Computed values

Formula & Case & Functional & Remark & Segregation energy from the same sort of site in bulk NiSi (negative if bound) (most stable site) [eV] \\
\hline
Sn_Si substitutional defect at the (011) twin boundary of MnP-type NiSi & 1.51 solute atoms per nm² & RPBE & not checked against measurements & -0.13 \\